## ScNi6Si6 (P6/mmm, no. 191)
SevenNet-0 (machine-learned potential) results
shear modulus (Hill average): 59.09 GPa
Young's modulus (Hill average): 158.3 GPa
elastic constant C11: 206.6 GPa
elastic constant C12: 113.4 GPa
elastic constant C13: 123.6 GPa
elastic constant C33: 418.6 GPa